Calculated properties

Task: estimate the revTPSS result for AlB4P3As2 [R3m] (remark: doubtful: the gap is so narrow that the bands may be inverted).
Answer: conduction-band effective mass 0.33 m₀

Q: What does AM05 give for RbLi2F3 [Immm] (remark: doubtful: it relaxed to a cell whose proportions differ from the given one's by over 8%)?
A: The conduction-band effective mass is 0.57 m₀.

Task: estimate the r2SCAN-L result for SbAsN6 [R3] (remark: doubtful).
Answer: conduction-band effective mass 0.96 m₀

Task: estimate the N12 result for VBi2SbO8 [I-4].
Answer: conduction-band effective mass 2.61 m₀

Task: estimate the r2SCAN+rVV10 result for GeAlGaO4 [Cc] (remark: doubtful).
Answer: conduction-band effective mass 1.19 m₀

Q: What does DFT (PBEsol) give for Zn2Cd4SeS3Te2 [C2]?
A: The conduction-band effective mass is 0.08 m₀.

Q: What does r2SCAN+SOC give for ZnHgSe2 [Pmc21]?
A: The conduction-band effective mass is 0.05 m₀.

Task: estimate the M11-L result for BiCsF4 [P4/mmm].
Answer: conduction-band effective mass 0.59 m₀

Task: estimate the rVV10 result for NbOI2 [C2/m] (remark: doubtful).
Answer: conduction-band effective mass 0.52 m₀

Task: estimate the DFT (r2SCAN) result for B3P2N [P3m1].
Answer: conduction-band effective mass 0.51 m₀

Q: What does DFT (PBEsol) give for Rb5ClI4 [Immm]?
A: The conduction-band effective mass is 0.34 m₀.

Q: What does optPBE-vdW give for Pb3CaF8 [Pm-3m]?
A: The conduction-band effective mass is 2.15 m₀.

Q: What does DFT (r2SCAN) give for BaSrCa3Te5 [Cm] (remark: doubtful)?
A: The conduction-band effective mass is 0.38 m₀.

Task: estimate the DFT (PBEsol) result for YLaO4 [P1].
Answer: conduction-band effective mass 0.69 m₀

Task: estimate the r2SCAN+D3(BJ) result for BeRbBr2Cl [Cmc21].
Answer: conduction-band effective mass 0.40 m₀

Task: estimate the DFT (PBEsol) result for SnPbS3 [C2/m] (remark: doubtful: the gap is so narrow that the bands may be inverted).
Answer: conduction-band effective mass 0.28 m₀

Task: estimate the DFT (PBEsol) result for chalcopyrite ZnGeN2.
Answer: conduction-band effective mass 0.17 m₀

Task: estimate the vdW-DF3-opt1 result for AlAuS2 [Pccm].
Answer: conduction-band effective mass 0.34 m₀

Task: estimate the DFT (PBEsol) result for K2NiF2Br2 [C2/m] (remark: doubtful).
Answer: conduction-band effective mass 1.93 m₀

Q: What does DFT (PBEsol) give for Ba4PoTe3 [Pm-3m]?
A: The conduction-band effective mass is 0.35 m₀.

Task: estimate the hybrid DFT (HSE06) result for YInGaAlSb4 [Pm].
Answer: conduction-band effective mass 0.11 m₀

Task: estimate the DFT (r2SCAN) result for NbNa3Se4 [I-43m].
Answer: conduction-band effective mass 0.96 m₀

Q: What does DFT (r2SCAN) give for Na2CsP [R3m]?
A: The conduction-band effective mass is 0.15 m₀.

Task: estimate the DFT (PBEsol) result for CuNaAsO4 [I-4] (remark: doubtful).
Answer: conduction-band effective mass 4.81 m₀